First-principles data

## Co5Al6 (Immm), -0.8% uniaxial strain along [100]
r2SCAN-L results
density of electronic states g(E) within roughly 0.4 eV on either side of the Fermi level: 0.438 states/eV per atom

## Gd3AlO (P-4m2)
r2SCAN+SOC results
density of electronic states g(E) within roughly 0.4 eV on either side of the Fermi level: 0.518 states/eV per atom
largest atomic spin magnetic moment: 6.911 μB
maximum absolute local orbital moment: 0.015 μB

## VPdPt (Pmmm)
mBEEF results
density of electronic states g(E) within roughly 0.4 eV on either side of the Fermi level: 0.726 states/eV per atom

## MnFe3Ni12 (P4/mmm)
HSE results
density of electronic states g(E) within roughly 0.4 eV on either side of the Fermi level: 0.161 states/eV per atom
spin polarization near the Fermi level: 27.68 %
largest atomic spin magnetic moment: 3.966 μB

## Si7Ge5 (Cm)
GGA-PBEsol results
density of electronic states g(E) within roughly 0.4 eV on either side of the Fermi level: 0.346 states/eV per atom

## Y6CP2S3 (C2/m), +4.5% shear strain between [100] and [010]
r²SCAN results
density of electronic states g(E) within roughly 0.4 eV on either side of the Fermi level: 0.250 states/eV per atom
strain energy: 7.473 meV/atom
shear stress τ: 2.514 GPa

## Ga4Al2N5Sb (Cm)
GGA-PBEsol results
remark: doubtful
density of electronic states g(E) within roughly 0.4 eV on either side of the Fermi level: 0.173 states/eV per atom

## ZrAuPb (Pnma), on the lattice of ZrAuSn
r²SCAN results
density of electronic states g(E) within roughly 0.4 eV on either side of the Fermi level: 0.374 states/eV per atom

## CdVF6 (Fm-3m), spins alternating (001) planes
GGA-PBEsol results
density of electronic states g(E) within roughly 0.4 eV on either side of the Fermi level: 0.526 states/eV per atom
largest atomic spin magnetic moment: 0.825 μB
ΔE with respect to the FM-initialized state: 7.26 meV per V atom

## TiPt3S3Te4Se (Cm), +0.8% biaxial strain in the (100) plane
LDA results
density of electronic states g(E) within roughly 0.4 eV on either side of the Fermi level: 0.309 states/eV per atom

## Mn5B2 (C2/c), on the lattice of Mn5C2
r²SCAN results
density of electronic states g(E) within roughly 0.4 eV on either side of the Fermi level: 1.007 states/eV per atom

## Fe2RuNi2Cu (C2), spins parallel
BEEF-vdW results
density of electronic states g(E) within roughly 0.4 eV on either side of the Fermi level: 1.085 states/eV per atom
spin polarization near the Fermi level: -3.84 %
largest atomic spin magnetic moment: 2.451 μB

## VAg5 (P2/m)
SOGGA results
density of electronic states g(E) within roughly 0.4 eV on either side of the Fermi level: 0.649 states/eV per atom
largest atomic spin magnetic moment: 2.545 μB

## TaVSe5 (P-1)
GGA-PBEsol results
density of electronic states g(E) within roughly 0.4 eV on either side of the Fermi level: 0.577 states/eV per atom

## ScICl (P1)
r2SCAN+D3(BJ) results
remark: doubtful: the average over energy may be far from the value at the Fermi level itself, and can even change the other way
density of electronic states g(E) within roughly 0.4 eV on either side of the Fermi level: 0.577 states/eV per atom

## Y6P2SbAs3 (Cm)
r²SCAN results
density of electronic states g(E) within roughly 0.4 eV on either side of the Fermi level: 0.110 states/eV per atom